{"formula": "NiZnSi (nickel zinc silicide)", "sg": "No. 216", "xc": "DFT (r2SCAN)", "shear modulus [GPa]": 39, "Young's modulus of elasticity [GPa]": 107}
{"formula": "TmYbPt6B2 (thulium ytterbium platinum boride)", "sg": "No. 99", "xc": "DFT (PBE)", "shear modulus [GPa]": 49.5, "Young's modulus of elasticity [GPa]": 136}
{"formula": "LaBC5", "sg": "No. 20", "xc": "DFT (r2SCAN)", "shear modulus [GPa]": 101, "Young's modulus of elasticity [GPa]": 253}
{"formula": "VNiB (vanadium nickel boride)", "sg": "No. 62", "xc": "DFT (r2SCAN)", "shear modulus [GPa]": 179.1, "Young's modulus of elasticity [GPa]": 443}
{"formula": "EuCuSeF", "sg": "No. 129", "xc": "r²SCAN+rVV10", "shear modulus [GPa]": 31, "Young's modulus of elasticity [GPa]": 81}
{"formula": "KNaSe (potassium sodium selenide)", "sg": "No. 62", "xc": "r²SCAN+rVV10", "shear modulus [GPa]": 15, "Young's modulus of elasticity [GPa]": 38}
{"formula": "rutile-type zirconia", "measured": "ZrO2 (monoclinic, P21/c): shear modulus = 97 GPa (polycrystal, extrapolated to zero porosity); ZrO2 (phase not stated): Young's modulus = 200 GPa", "xc": "DFT (PBE)", "shear modulus [GPa]": 93, "Young's modulus of elasticity [GPa]": 241}
{"formula": "NaWF7 (sodium tungsten fluoride)", "sg": "No. 8", "xc": "DFT (r2SCAN)", "shear modulus [GPa]": 9, "Young's modulus of elasticity [GPa]": 22}
{"formula": "samarium cobaltite perovskite", "xc": "DFT (PBE)", "shear modulus [GPa]": 85, "Young's modulus of elasticity [GPa]": 221}
{"formula": "Rh2MnSi (rhodium manganese silicide)", "sg": "No. 51", "xc": "DFT (r2SCAN)", "shear modulus [GPa]": 65, "Young's modulus of elasticity [GPa]": 175}
{"formula": "Sr2Cr(BO3)2", "sg": "No. 12", "xc": "r²SCAN+rVV10", "shear modulus [GPa]": 49, "Young's modulus of elasticity [GPa]": 126}
{"formula": "LiPdCuAu intermetallic", "sg": "No. 129", "case": "NM calculation", "xc": "DFT (r2SCAN)", "shear modulus [GPa]": 38, "Young's modulus of elasticity [GPa]": 99}